Computed values

At the HISS level, an O vacancy in amorphous In-Ga-Zn oxide (In:Ga:Zn = 1:3:2) (remark: a learned potential made the glass; not checked against measurements) shows a standard deviation over sites of the lowest single-hop barrier (charge +2, the vacancy moves) of 0.38 eV.